Computed values

Fe6MnSi(110) surface (space group Cmmm)
functional: r2SCAN meta-GGA
surface energy per unit area: 2.42 J m-2

Ag2BGaTe4 (space group I-4)
functional: AMSET without the carriers' screening of phonons (r2SCAN's bands fitted to HSE06's, with spin-orbit coupling)
AMSET-predicted Seebeck coefficient α at 600 K for 10¹⁹ cm⁻³ electron doping: -212 μV/K
polar optical phonon scattering rate of electrons in the pure crystal at 600 K: 27.9 per ps
relative contribution of polar optical phonons to electron scattering in the pure crystal at 600 K: 83 %
AMSET n-type conductivity at 600 K for n = 10¹⁹ cm⁻³: 237 S/cm